First-principles data

We ran r2SCAN on ScHf4C5 (I4/m) and found that its volume is 13 Å³ per atom.
We ran a calculation of effective masses (r2SCAN on HSE06's structure, without spin-orbit coupling) on LiGaO$_2$ (lithium metagallate) (Cm) and found that its distance from the electrons' edge to the other spin's is 0.00 eV, its electrons' distance to the next band at their edge is 0.47 eV, its holes' least distance to the next band, among the states near their edge is 0.66 eV, its hole mass in the lightest direction is 0.93 mₑ, its distance from the holes' edge to the other spin's is 0.00 eV and its holes' distance to the next band at their edge is 0.78 eV.
We ran r2SCAN+rVV10 on Rb$_2$As$_3$ (Fmmm) and found that its density is 3.81 g/cm³, its energy above competing phases is -25 meV/atom and its cohesive energy is 2.70 eV/atom.
We ran r2SCAN+U on Mg$_{15}$NiO$_{16}$ (R$\bar{3}$m) and found that its formation energy is -2.9 eV per atom.
When MgCdS2 (P3m1) is calculated with r2SCAN+rVV10, the density is 3.52 g/cm³, the energy above competing phases is 28 meV/atom and the cohesive energy is 3.53 eV/atom.
When AuSi$_2$P$_3$ (P3m1) is calculated with HSEsol, the calculated band gap is 0.0 eV.
We ran r2SCANh on Na$_2$InIrS$_4$ (R$\bar{3}$m) and found that its formation energy is -1.0 eV per atom.
We ran r2SCAN+rVV10 on ordered LiInTe$_{0.5}$S$_{1.5}$ (C2) and found that its net magnetic moment is 0.0 μB per atom.
We ran HSE06+D3 on CrWMo2S8 (Cmcm) and found that its largest atomic moment is 1.58 μB and its magnetisation is 0.00 T.
When Co$_2$Pd$_3$ (R$\bar{3}$m) is calculated with r2SCAN, the formation energy is 0.1 eV per atom.
When AuZn$_2$ (I4/mmm) is calculated with r2SCAN, from the Fermi surface, the mean plasma frequency is 8.69 eV.
When Ta$_2$MoTc$_2$ (Cmmm) is calculated with r2SCAN, the shear modulus is 137 GPa and the Young's modulus is 353 GPa.
When Zn$_2$Sc$_2$O$_5$ (R3m) is calculated with r2SCAN, the density is 4.55 g/cm³, the energy above competing phases is 106 meV/atom and the cohesive energy is 5.57 eV/atom.
When zeta-dimanganese nitride is calculated with r2SCAN, the density is 6.18 g/cm³, the energy above competing phases is 38 meV/atom, the cohesive energy is 4.20 eV/atom and the states at Fermi level is 0.35 per eV per atom. As measured, Mn2N (phase not stated) has a density of 6.572 g/cm³ (X-ray density).
When Ge3Si (P-4m2) is calculated with r2SCAN, the net magnetic moment is 0.0 μB per atom.
When the (001) surface of CaCoN (P42/mmc) is calculated with r2SCAN (remark: may be polar), the surface energy is 1.7 J/m².
We ran r2SCAN on PrBiO$_3$ (R3c) and found that its volume is 17 Å³ per atom.
When MoRe$_3$B$_4$ (P3m1) is calculated with r2SCAN, the bulk modulus is 316 GPa.
We ran HSE06 with spin-orbit coupling where it matters, at 300 K on AlSi$_8$As (R3m) and found that its density-of-states mass of the electrons in HSE06 is 1.20 mₑ.
We ran strained cells' levels (r2SCAN, without spin-orbit coupling) on BiS2 (C2/m) and found that its electrons' deformation potential is 2.9 eV.
When MgS (magnesium monosulfide) (F$\bar{4}$3m) is calculated with HSEsol, the calculated band gap is 4.5 eV.
We ran G0W0@PBEsol on Mn$_3$CoNi$_2$ (P$\bar{3}$m1) and found that its lifetime of electrons at 2 eV by G0W0 from PBEsol is 4.2 fs, its inelastic mean free path of electrons at 2 eV by G0W0 from PBEsol is 1.4 nm, its inelastic mean free path of electrons at 5 eV by G0W0 from PBEsol is 0.9 nm, its lifetime of holes at 2 eV by G0W0 from PBEsol is 4.6 fs, its inelastic mean free path of holes at 2 eV by G0W0 from PBEsol is 0.7 nm and its ratio of majority to minority electrons' paths at 2 eV by G0W0 from PBEsol is 15.9.
When Hf$_6$N$_5$ (C2/m) is calculated with r2SCAN, the shear modulus is 136 GPa and the Young's modulus is 344 GPa.
We ran HSE06 on TiTaIrPtGe2 (Pmm2) and found that its formation energy is -0.9 eV per atom.
When a (011) slab of NaTlS (Pnma) is calculated with PBEsol, the surface energy is 0.2 J/m².
We ran r2SCAN+rVV10 on BaGe$_2$Te$_5$ (I$\bar{4}$2m) and found that its net magnetic moment is 0.0 μB per atom.
We ran r2SCAN on ScGaTi$_2$NbSbO$_{12}$ (Cm) (remark: without LO-TO splitting) and found that its highest zone-center phonon frequency is 836 cm⁻¹.
When Be3MoN4 (Pmn21) is calculated with r2SCAN, the net magnetic moment is 0.0 μB per atom.
When FeTi$_6$SbO$_{16}$ (Pmmm) is calculated with r2SCAN+U, with PBEsol+U's ε∞, the highest vibration at Γ, with the longitudinal shift is 804 cm⁻¹ and the static birefringence is 3.24.
We ran Boltzmann equation in r2SCAN on LiLu2AgMg8S12 (F222) (temperature: 300) and found that its mean lattice thermal conductivity in r2SCAN at 300 K is 1.7 W/(m K), its lattice thermal conductivity in its worst direction at 300 K by the Boltzmann equation in r2SCAN is 1.37 W/(m K), its ratio of the best direction's lattice thermal conductivity to the worst's at 300 K by the Boltzmann equation in r2SCAN is 1.57 and its mean width of the phonons, as a share of their frequency, in r2SCAN at 300 K is 3.5 %.
When L12 Mn3Sb (Pm-3m) is calculated with r2SCAN, the net magnetic moment is 0.8 μB per atom.
When SrLi2SiTe4 (I-42m) is calculated with r2SCAN+rVV10, the shear modulus is 16 GPa and the Young's modulus is 40 GPa.